SrCaY2Te4 (space group P2/m, no. 10)
functional: r2SCAN+rVV10
E_f: -1.7 eV atom⁻¹

Ba6Te3SeS2 (space group C2/m, no. 12)
functional: r2SCAN+rVV10
m*_DOS (electrons): 1.0 m₀
conduction-band effective DOS at room temperature: 2.6e+19 per cm³
E_CB2 − E_CB1: 0.37 eV
hole effective mass m_h*: 0.80 m₀
density-of-states mass m_d* for holes: 1.4 m₀
hole effective density of states (Nv) at room temperature: 4.1e+19 per cm³